First-principles data

formula, space group, system, method, formation energy [eV]
Cs2F6Hf, P-3, "V_Cs^0 center, 27-atom cell, μi = μi(pure element)", SevenNet-l3i5+D3(BJ) (machine-learned potential), 5.21